Computed values

[DFT (LDA)] Sc3RhZn8 (space group Cm), neutral Sc vacancy (next to 3 Rh, 1 Sc and 12 Zn), 36-atom cell: density of states within about 0.4 eV of the Fermi level = 0.564 states/eV per atom